Simulation summary

DFT (LDA) predicts that a free-standing 2D crystal of BiSbSeTe2 (R3m) (1 ML) (remark: doubtful) has a valence band maximum below the vacuum level of 5.36 eV.
PBE0@PBE gives the (010) surface plane of indium gallium aluminum arsenide (InGaAlAs3) (Imm2) (4.2 Å thick film) a valence band maximum below the vacuum level of 5.99 eV.
DFT (LDA) gives a sulfur dopant on an iodine site (SI) (site 2 of 3) in a sheet of ordered MgI0.75Br1.25 (S doping level: 16.7%) a valence band maximum below the vacuum level of 6.59 eV.
HSE06@PBE gives a neutral Te vacancy (next to 3 Bi and 3 Ge) in a sheet of GeBi2Te4 (under +3% of biaxial strain in its plane, 28-atom cell) (remark: doubtful: the step to a band edge, which was taken from another method's bands, may not hold here) a valence band maximum below the vacuum level of 4.81 eV.
WC gives the (110) surface plane of zinc-blende InP (12.6 Å thick film) a valence band maximum below the vacuum level of 5.17 eV. In the lab, the (110) surface of InP (F-43m) shows an ionisation energy of 5.69 eV (zincblende, (110) face, 300 K, photoemission).
DFT (r2SCAN) predicts that the (001) surface plane of pyrite-type PdF2 (7.9 Å thick film) (remark: doubtful: the cells may differ in a second way, such as a distortion that only some of them made, so their differences needn't come from the stated change) has a valence band maximum below the vacuum level of 6.77 eV.
DFT (LDA) predicts that a free-standing 2D crystal of WSeTe (+1.2% in-plane biaxial strain) (remark: doubtful) has a valence band maximum below the vacuum level of 5.81 eV.
DFT (r2SCAN) gives the (100) surface plane of hafnium tungsten oxide (HfWO4) (P-1) (10.0 Å thick film) a valence band maximum below the vacuum level of 3.51 eV.
r2SCAN+D4 predicts that the (11-20) surface plane of gallium aluminum arsenide (GaAl2As3) (P3m1) (6.0 Å thick film) has a valence band maximum below the vacuum level of 5.48 eV.
DFT (r2SCAN) predicts that the (100) surface plane of ordered Mg0.2Zn0.8S (Imm2) (5.7 Å thick film) has a valence band maximum below the vacuum level of 6.27 eV.
HSE06+D3(BJ) gives the (11-20) surface plane of cadmium zinc sulfide (Cd2ZnS3) (P3m1) (6.1 Å thick film) a valence band maximum below the vacuum level of 6.60 eV.
DFT (PBE) gives the (010) surface plane of gallium aluminum arsenide (Ga2AlAs3) (Imm2) (12.2 Å thick film) a valence band maximum below the vacuum level of 5.10 eV.
PBE+D3(BJ) predicts that a sheet of Pt3SSe5 (R3) (1 layer) (remark: doubtful) has a valence band maximum below the vacuum level of 5.86 eV.
r2SCAN+D3(BJ) gives a sheet of In2TeSe (Cm) (2 layers) a valence band maximum below the vacuum level of 5.54 eV.
DFT (PBE) gives the (110) surface plane of lead telluride (PbTe) (Fm-3m) (18.1 Å thick film) a valence band maximum below the vacuum level of 4.61 eV. In experiments on PbTe (Fm-3m), the ionisation energy is 5 eV (photoemission threshold).
RPBE gives the (010) surface plane of α-PbF2 (Pnma) (9.6 Å thick film) a valence band maximum below the vacuum level of 5.91 eV.